Simulation summary

Within rev-vdW-DF2 on r²SCAN+rVV10 geometries, one Mo atom on a free-standing octahedral (1T) HfSe2 monolayer missing one Se atom from the upper face and a nearest Se atom from the lower face (remark: the same calculation in r2SCAN+rVV10 missed its lab check; may not be converged; includes a lasting relaxation of the sheet; the empty opening is metastable) is found to have a saddle-point energy for permeation relative to the free atom of -3.38 eV and a ΔETS for passing through the sheet (ref. adatom on pristine sheet) of 0.51 eV.
Within r²SCAN+rVV10, Bi/1H-WS2 free-standing monolayer with one S2 double vacancy, both S atoms of a column removed (one Bi atom) (remark: this method missed its lab check) is found to have a saddle-point energy for permeation relative to the free atom of 3.07 eV, an energy of the penetration transition state referenced to bulk Bi of 5.62 eV and a ΔETS for passing through the sheet (ref. adatom on pristine sheet) of 3.35 eV.
one W atom on free-standing 1H-MoS2 single layer with one column of S (upper and lower) substituted by O was studied in r²SCAN+rVV10 (remark: this method missed its lab check), where its saddle-point energy for permeation relative to the free atom equals -1.04 eV, its energy of the penetration transition state referenced to bulk W equals 7.32 eV and its ΔETS for passing through the sheet (ref. adatom on pristine sheet) equals 0.89 eV.
Within r²SCAN+rVV10, single Li atom on freestanding 1T-HfS2 monolayer with one S vacancy in the top S layer (remark: this method missed its lab check) is found to have a saddle-point energy for permeation relative to the free atom of -0.33 eV, an energy of the penetration transition state referenced to bulk Li of 1.29 eV and a ΔETS for passing through the sheet (ref. adatom on pristine sheet) of 2.50 eV.
Within rev-vdW-DF2 on r²SCAN+rVV10 geometries, one Ti atom on a perfect, vacancy-free 1H-WSe2 ML sheet (freestanding) (remark: the same calculation in r2SCAN+rVV10 missed its lab check; the highest hop lies on one face, not in the crossing) is found to have a saddle-point energy for permeation relative to the free atom of -1.34 eV.
one O atom on free-standing monolayer 1H-MoS2 with O in place of one S of the upper face was studied in r²SCAN+rVV10 (remark: r2SCAN+rVV10 missed the one such barrier measured; bonds of the sheet break open; changing places with one of the sheet's atoms may be far easier), where its saddle-point energy for passage through the sheet relative to the isolated atom equals 0.19 eV, its energy relative to ½ O2 (at the transition state for passing through) equals 2.99 eV and its energy relative to an adatom on the pristine sheet (at the transition state for passing through) equals 3.57 eV.
Within r²SCAN+rVV10, single Hf atom on freestanding 1T-SnS2 monolayer with one S vacancy in the top S layer (remark: this method missed its lab check; may not be converged; the highest hop lies on one face, not in the crossing) is found to have a saddle-point energy for permeation relative to the free atom of -6.15 eV, an energy of the penetration transition state referenced to bulk Hf of 0.54 eV and a ΔETS for passing through the sheet (ref. adatom on pristine sheet) of 0.46 eV.
Within rev-vdW-DF2 on r²SCAN+rVV10 geometries, single In adatom on a free-standing pristine 1T-SnS2 monolayer (remark: the same calculation in r2SCAN+rVV10 missed its lab check; may not be converged) is found to have a saddle-point energy for permeation relative to the free atom of 0.83 eV.